Task: estimate the DFT (r2SCAN) result for the (20-1) surface of Nb4RhPt3 (C2/m) (terminated by Pt over Nb, Pt, Nb and Rh).
Answer: work function Φ 4.1 eV

Task: estimate the DFT (r2SCAN) result for a neutral S vacancy in Mo2S3 (P21/m) (site 2e at 0.97 0.25 0.66, S-rich).
Answer: defect formation enthalpy ΔHf 2.9 eV

Q: What does DFT (r2SCAN) give for the (100) surface of TmN (Fm-3m) (ending in TmN over TmN, from the bulk band edges) (remark: 4f levels left out)?
A: The electron affinity is 3.0 eV.

Task: estimate the DFT (r2SCAN) result for Ba on Hf's site next to Ta on Hf's site in monoclinic HfO2 (P21/c) (remark: the host may rearrange around Ba_Hf–Ta_Hf(+1)).
Answer: metastable ε(+1/0) − Ev 0.53 eV